Simulation summary

MgCs₂Ge₃Se₈ in P2₁2₁2₁ by r²SCANh → formation energy per atom -0.9 eV atom⁻¹